First-principles data

PBEsol, with HSE06's band energies predicts that tetragonal Si3P4 in I-42m, tetragonal (carriers: electrons) has a mobility of electrons along the most favourable axis, calculated with full matrix elements of 400 cm²/Vs, a μ_n in the basal plane of a hexagonal, trigonal or tetragonal structure of 150 cm²/Vs, a μ_e ∥ c in a uniaxial crystal of 400 cm²/Vs, a weighted electron mobility μ(m*_DOS/m_e)^(3/2) of 250 cm²/Vs, an electron transport relaxation time τ_e of 80 fs and a thermopower magnitude at an electron density of 10¹⁸ cm⁻³ from the same model of 430 μV K⁻¹.
PBEsol, with HSE06's band energies gives orthorhombic rubidium cadmium chloride in Pnma, orthorhombic (carriers: electrons) a mobility of electrons along the most favourable axis, calculated with full matrix elements of 37 cm²/Vs, a weighted electron mobility μ(m*_DOS/m_e)^(3/2) of 7 cm²/Vs, an electron transport relaxation time τ_e of 7 fs, a thermopower magnitude at an electron density of 10¹⁸ cm⁻³ from the same model of 340 μV K⁻¹, an acoustic-phonon resistivity share ρ_ac/ρ for electrons (nearest 5%) of 0.00 % and an electron density-of-states effective mass (HSE06) of 0.35 m_0.